When the reaction SiH3Cl(g) → SiH3* + Cl* (dissociative adsorption) at two top atoms that face each other across a trough (bare Si and bare Si) on Si(110) surface with all other surface sites capped by H (cell cross-section 1.25 nm² parallel to the surface) is calculated with r2SCAN+rVV10 (remark: this method missed its lab check on barriers), the activation barrier (from the adsorbed state) is 0.42 eV, the transition-state energy (relative to the separated reactants) is 0.17 eV, the reverse barrier is 2.51 eV and the overall barrier (largest rise from any state to a later one) is 0.42 eV. When the W_Al defect in α-Al₂O₃ (net magnetization 1 μB (q = +2), 2 μB (q = +1)) is calculated with DD-r2SCAN (remark: a lower state was found; such values missed their lab check), the vertical emission energy if radiative (electron capture at charge +2) is 4.89 eV, the vertical photoionization energy (electron release from charge +1) is 7.43 eV, the vertical emission energy if radiative (hole capture at charge +1) is 2.72 eV and the vertical photoionization energy (hole release from charge +2) is 5.26 eV. We ran optB88-vdW on rev-vdW-DF2 geometries on an ordered monolayer of the amine C6H7N (R-NH2 → RNH2*, R = phenyl) on bare β-Ga2O3(010) (1.46 molecules per nm², 1 per cell) (remark: this kind of calculation missed its lab check; such changes were mostly too negative) and found that its change in work function on coating (the step in the vacuum level, with no band bending) is -1.60 eV. When the recoil ejection of OH from the surface of Si₀.₅Ge₀.₅(100)-(2×1) with one H on each dimer atom, then O added at 13.1 per nm² (COM kick to OH along the outward normal, 1 O-Si bond to slab, group's O at depth 0.26 Å from topmost atom, A_cell = 1.22 nm², T = 0 K) is calculated with r2SCAN molecular dynamics (remark: not checked against measurements; the threshold for a recoil of one of its atoms alone could be quite different), the threshold recoil energy is 6.91 eV and the ratio of the threshold recoil energy to the frozen-atom removal energy is 1.18. When the Os_Zr defect in baddeleyite (ZrO₂) (charge +3, spin 1/2, about C1 symmetry, nucleus: O with 1 Os at 1.84 Å and 2 Zr at 2.33 to 2.34 Å, 1.84 Å from the atom with the most spin) is calculated with r2SCAN on HSE06 geometries, the quadrupole coupling eQVzz/h of ¹⁷O is -5.63 MHz and the net spin on the atom (in its Voronoi cell) is 0.091 electrons. We ran PBEsol ΔSCF on r2SCAN+rVV10 geometries on a surface Hf atom (bonded to 6 O, and to Cl of the adsorbate; 1.6 Å below the adsorbate-free surface's top heavy atom) beside intact adsorbed HfCp2Cl2 on hydroxyl-covered monoclinic HfO₂(1̄11) with OH densities of 2.3 nm⁻² (terminal) and 2.3 nm⁻² (bridging) (0.76 nm⁻² coverage) (remark: its lab check passed, but had no case like this; less sure for a transition metal in a compound) and found that its core-level Hf 4f7/2 binding-energy shift (relative to the substrate's own line) is 0.12 eV. When the reaction Sn-O + HCl → Sn-Cl + H-O of one molecule with one Sn-O bond in amorphous SnO2 (at one 2.22 Å bond picked as typical, with the attacked Sn bonded to 7 O, and the leaving O to 3 Sn at angles of 113° and 139° to the bond, before the molecule comes) is calculated with r2SCAN+rVV10 (remark: a learned potential made the glass), the Bader charge of the attacked Sn is 2.58 e and the Bader charge of the leaving O is -1.29 e. We ran r2SCAN-D4/SMD//B3LYP-D4 on Si-O scission of Si(CH₂CH₂CF₃)(OH)₂-OSiH₃ by H2O in pure water, modelling a low-k film or a silane-derived monolayer (neat H₂O, 3 added explicit H₂O, associative route other than the lowest-lying one located) (remark: this method missed its lab check) and found that its Gibbs energy barrier at 25 °C (largest rise from the reactants or any minimum reached first) is 89.8 kJ/mol. We ran DFT-HSE06 on Cu on Zn's site next to In on Zn's site in wurtzite ZnO (P63mc) (in its lowest form at each charge) (remark: a doubtful electronic state; it may have changed its form; not checked against measurements) and found that its change in formation energy at -2% biaxial strain in the (001) plane (charge +1, Fermi level at the valence band top) is 193 meV. We ran rev-vdW-DF2//r2SCAN+rVV10 on SiH3(NMe2) adsorbed on AlN(0001), with three F for every four top Al atoms (undissociated, 1.00 molecules/nm²) (remark: not checked against measurements; the slab has an unscreened polarization field; a bond of the surface opens) and found that its adsorption energy (negative if bound) is -1.80 eV. We ran DFT-r2SCAN on the metal atom (of those within 4 Å) whose 1s level changes most at interstitial H (charge +1) in amorphous In-Ga-Zn oxide (In:Ga:Zn = 5:1:6) (remark: such values missed their lab check, which had only other elements; a learned potential made the glass; some sites include a lasting rearrangement of the glass) and found that its size of the quadrupole coupling C_Q of ¹¹⁵In (mean over 13 sites where that is In) is 224 MHz, its size of the quadrupole coupling C_Q of ¹¹⁵In (lowest of 13 sites where that is In) is 125 MHz, its size of the quadrupole coupling C_Q of ¹¹⁵In (highest of 13 sites where that is In) is 340 MHz and its scatter (1σ) of the size of the quadrupole coupling C_Q of ¹¹⁵In (over 13 sites where that is In) is 63 MHz. We ran RPBE on off-center N_Si in orthorhombic ZrSi₂ (Cmcm) (4c Si position, closest atom Si at 2.39 Å) (remark: not checked against measurements; only metastable, as the same atoms are lower as a pair) and found that its formation energy relative to that of N's most stable site (extreme Zr-rich limit, where a native defect costs no energy) is 0.12 eV, its formation energy relative to that of N's most stable site (extreme Si-rich limit, where a native defect costs no energy) is 2.11 eV and its formation energy relative to that of N's most stable site (chemical potentials midway between their two extremes) is 0.12 eV.